Simulation summary

| compound | symmetry | method | volume [Å^3/atom] |
|---|---|---|---|
| Ta2MoLi | Fm-3m | PET-OMat-S (machine-learned potential) | 16.4 |